First-principles data

cubic Lu4IrAu3 in Im-3m by DFT (r2SCAN) → calculated VBM–CBM gap 0.0 eV
tetragonal Mg3B2N4 in P42/mcm by hybrid DFT (HSE06) → calculated VBM–CBM gap 3.5 eV